Computed values

We ran HSE06 on VAg2KO4 in I-42m, tetragonal (at 2.5 GPa) and found that its calculated Eg^dir is 2.458 eV. We ran LDA on ordered Sc0.5Al0.25Ga0.25N in C2/m, monoclinic (biaxially strained by -1.2% in the (001) plane) and found that its calculated band gap is 0.93 eV.